{"formula": "Re interstitial in a-Pd80Si20", "case": "largest-void insertion with ionic relaxation, mean of the per-site values", "xc": "RPBE on r²SCAN geometries", "remark": "the same calculation in r2SCAN missed its lab check; a learned potential made the glass; single hops understate the barrier to diffusion", "barrier of the easiest single hop [eV]": 0.89}
{"formula": "Ag interstitial in a-W64B20N16", "case": "largest-void insertion with ionic relaxation, mean of the per-site values", "xc": "PBEsol on r²SCAN geometries", "remark": "the same calculation in r2SCAN missed its lab check; a learned potential made the glass; the glass settled further at some sites; other atoms move most in some hops; single hops understate the barrier to diffusion", "barrier of the easiest single hop [eV]": 2.37, "solution energy at the easiest hop's saddle (against bulk Ag) [eV]": 4.16}
{"formula": "an extra Sn atom in amorphous Ru70Ta30", "case": "relaxed from the largest voids, mean over sites", "xc": "PBEsol on r²SCAN geometries", "remark": "the same calculation in r2SCAN missed its lab check; a learned potential made the glass; single hops understate the barrier to diffusion", "barrier of the easiest single hop [eV]": 1.91}
{"formula": "Ga interstitial in a-TaC", "case": "largest-void insertion with ionic relaxation, mean of the per-site values", "xc": "RPBE on r²SCAN geometries", "remark": "the same calculation in r2SCAN missed its lab check; a learned potential made the glass; the glass settled further at some sites; a lower path may be missing; other atoms move most in some hops; single hops understate the barrier to diffusion", "barrier of the easiest single hop [eV]": 1.77}
{"formula": "K interstitial in a-Ni55W45", "case": "largest-void insertion with ionic relaxation, mean of the per-site values", "xc": "PBEsol on r²SCAN geometries", "remark": "the same calculation in r2SCAN missed its lab check; a learned potential made the glass; other atoms move most in some hops; single hops understate the barrier to diffusion", "barrier of the easiest single hop [eV]": 2.10}
{"formula": "V interstitial in a-Ta50N32O18", "case": "largest-void insertion with ionic relaxation, mean of the per-site values", "xc": "RPBE on r²SCAN geometries", "remark": "the same calculation in r2SCAN missed its lab check; a learned potential made the glass; other atoms move most in some hops; some hops don't start from their lowest state; single hops understate the barrier to diffusion", "barrier of the easiest single hop [eV]": 0.93}
{"formula": "Pd interstitial in a-Ir45Ta55", "case": "largest-void insertion with ionic relaxation, mean of the per-site values", "xc": "RPBE on r²SCAN geometries", "remark": "the same calculation in r2SCAN missed its lab check; a learned potential made the glass; single hops understate the barrier to diffusion", "barrier of the easiest single hop [eV]": 1.44}
{"formula": "an extra Y atom in amorphous Ni50Ta50", "case": "relaxed from the largest voids, mean over sites", "xc": "RPBE on r²SCAN geometries", "remark": "the same calculation in r2SCAN missed its lab check; a learned potential made the glass; other atoms move most in some hops; single hops understate the barrier to diffusion", "barrier of the easiest single hop [eV]": 1.79}